First-principles data

crystal	system	functional	remark	highest harmonic wavenumber of the defect's atoms, with the host held [cm-1]	Bader charge of that F [e]
single F-for-O substitution in an amorphous oxide with cation composition In:Ga:Zn = 1:3:6	charge -1, as a fluoride ion, with two electrons trapped near it, with F bonded to Zn at 1.97 Å, Zn at 2.07 Å	r²SCAN	a learned potential made the glass; in a larger cell the conduction band may take its electrons	350	-0.79